DFT results

When a nanosheet of MoS₆W₂ (+4.8% uniaxial strain along the shortest lattice vector, other dimensions fixed) is calculated with DFT-PBE, the electron affinity is 4.3 eV. When FeTe₃Y (Pm3̄m) is calculated with DFT (LDA), the density of states within about 0.2 eV of the Fermi level is 1.391 states/eV per atom, the spin polarisation near the Fermi level is -53.01 % and the largest spin moment on one atom is 1.344 μB. When Mg3P2 (P-3m1) is calculated with r2SCAN+D3(BJ), the mean electron effective mass is 0.34 electron masses. We ran DFT-r2SCAN on ordered In₀.₂₅Ga₀.₇₅As₀.₅Sb₀.₅ (P3m1) (+2.4% (0001) biaxial strain) and found that its lowest optical phonon at the zone centre (negative if imaginary) is 34.10 cm⁻¹.